Simulation summary

GGA-PBEsol gives ScMnCo$_{2}$C (P2/m, #10) a unit cell dimension a of 3.781 Å, a b of 3.781 Å and a lattice parameter c of 3.811 Å.
HSE gives Cs$_{2}$SnPbBr$_{6}$ (P4/m, #83) a density of 4.390 g/cc, a ⟨d$_{NN}$⟩ of 3.123 Å, an average bond length from Pb to its 6 closest atoms of 3.000 Å and an average bond length from Sn to its 6 closest atoms of 2.960 Å.
r²SCAN gives Ba$_{3}$CaAu (R$\bar{3}$m, #166) a density of states within about 0.4 eV of the Fermi energy of 1.299 states/eV per atom.
OFR2 predicts that a (100) film of PdAgF4 (about 11 Å thick ({110} on the underlying tetragonal axes)) has a density of states within about 0.2 eV of the Fermi energy of 0.319 states/eV per atom.
GGA-PBEsol predicts that TeSe (P2$_{1}$2$_{1}$2$_{1}$, #19) has a mean atomic volume of 28.5 Å³/atom.
PET-OMat-S (machine-learned potential) predicts that BaSrCoVO$_{6}$ (F$\bar{4}$3m, #216) has a mean atomic volume of 11.9 Å³/atom.
GGA-PBEsol predicts that Au$_{7}$CdAg$_{2}$ (C2/m, #12) has a mean atomic volume of 17.1 Å³/atom.
HSE12s predicts that a two-dimensional crystal of Hf$_{2}$SnS$_{6}$ (P$\bar{3}$1m, #162) (2-layer) has an electron affinity (EA) of 5.70 eV.